Within SevenNet-l3i5+D3(BJ) (machine-learned potential), AgAuCl<sub>4</sub>Cs<sub>2</sub>F<sub>2</sub> (space group Fmmm) is found to have a Γ-point frequency of the computational cell's topmost phonon branch of 416.6 cm^-1.
Within WC, Mg<sub>2</sub>SSe (space group P-4m2) is found to have a G<sub>H</sub> of 16.15 GPa, a Young's modulus E in the Hill approximation of 43.95 GPa, a ΔE<sub>mix</sub> vs. F-43m MgSe and F-43m MgS of 6.909 meV per atom, a VRH Poisson's ratio of 0.361, an isotropic aggregate V<sub>P</sub> of 5.214 km/s and a polycrystalline shear wave velocity of 2.433 km/s.
Within N12, Al<sub>3</sub>Ga<sub>2</sub>P<sub>5</sub> (space group Cm) is found to have a volume of 20 Å³ per atom.
the (001) CoIr<sub>2</sub> surface (space group C2/m) (12.0 Å film) was studied in DFT (PBEsol), where its surface energy γ equals 3.2 J/m².
the (101) Co<sub>2</sub>Ge<sub>2</sub>Pd surface (space group P4/mbm) (8.8 Å film) was studied in DFT (PBEsol), where its total magnetic moment per atom equals 0.1 Bohr magnetons per atom.
Neutral Ta on the W site (Ta<sub>W</sub>) in C<sub>4</sub>TaWZr<sub>2</sub> (space group P2/m) (32-atom cell, from the pure elements) was studied in r2SCAN meta-GGA, where its formation energy E<sub>f</sub> equals -1.7 eV.
Within MGGAC, neutral S on the Se site (S<sub>Se</sub>) (site 2 of 5) in Mo<sub>2</sub>S<sub>5</sub>Se<sub>5</sub>W<sub>3</sub> (space group Cm) (30-atom cell) is found to have a computed maximum gap around the Fermi energy of 1.064 eV and a computed E<sub>LUMO</sub> − E<sub>HOMO</sub> of 1.064 eV.
A neutral vacancy on the Bi sublattice (V<sub>Bi</sub>) in BiMg<sub>3</sub>Rh<sub>3</sub> (space group R-3m) (28-atom cell) was studied in OFR2, where its N(E) within ~0.4 eV of E<sub>F</sub> equals 0.316 states/eV per atom.